N on O's site next to P on Si's site in α-quartz SiO2 (P3221) (in its lowest form at each charge) was studied in r²SCAN (remark: not checked against measurements), where its ΔV_rel (q = +1, E_F = E_V) equals -7.5 Å³ and its relaxation volume (charge state +1, electron reservoir at the CBM) equals 7.4 Å³.
Within transition-state theory on HSE06-D3(BJ)//r2SCAN+rVV10, the etch step (*N)3Si(NH2) + HF(g) → (*N)2SiF(NH2) + *NH (HF breaking the Si-N back bond) on amorphous Si3N4 with 4.3 NH2 and 4.3 NH per nm² (at the Si that starts bonded to N at 1.73, N at 1.73, N at 1.79 and N at 1.79 Å, whose 1.79 Å bond breaks, 1.16 nm² cell) (remark: r2SCAN+rVV10 missed its lab check on barriers; its edge-sharing tetrahedra may be unusually reactive; one patch of a glass that a learned potential made; one site of one small amorphous model; the surface is metastable, as it has a lower form) is found to have a log10 reaction rate (s⁻¹ per free site, from gas, 1 Torr, 250 °C) of 0.7, a log10 reaction rate (s⁻¹ per free site, from gas, 1 Torr, 600 °C) of 1.2, a log base 10 of the per-second reaction rate constant of the adsorbed species at 25 °C of -2.2, a log base 10 of the per-second reaction rate constant of the adsorbed species at 250 °C of 3.7 and a log base 10 of the per-second reaction rate constant of the adsorbed species at 600 °C of 6.8.
Within HSE, interstitial oxygen in amorphous InGaZnO4 quenched at 3 K/ps (at a site where it rests at charge 0 as a peroxide ion, with O bonded to Zn at 1.97 Å, Ga at 2.11 Å, In at 2.29 Å, and O bonded to Zn at 2.08 Å, Zn at 2.14 Å) (remark: a learned potential made the glass; not checked against measurements, and a related check on crystals missed; one site in one model; includes a lasting rearrangement of the glass) is found to have a (0/2−) CTL above the VBM of 1.55 eV.
The mean line of the regular O atoms inside the amorphous GeO2 in a stack of GeO2 on Ge(111) was studied in HSE06 ΔSCF (remark: one small model of the interface), where its O 1s core-electron binding energy (CEBE) from the Ge VBM, anchored to one measured line equals 531.39 eV.